{"compound": "hydroxyl-terminated wurtzite ZnO(0001) with bridging OH at a surface density of 5.6 nm⁻²", "system": "surface Zn atom (bonded to 3 O, and to N of the adsorbate; 1.3 Å below the adsorbate-free surface's top heavy atom; one of 3 alike) beside the adsorbed product of the step OH* + N2H4 → NHNH2* + H2O, coverage 0.92 × 10¹⁴ cm⁻²", "method": "r2SCAN+rVV10", "remark": "the slab has an unscreened polarization field; the product may have lower forms", "d_min(Zn–O) [Å]": 1.93, "longest Zn-O bond distance [Å]": 1.97, "bond length between surface Zn and adsorbate N [Å]": 2.06}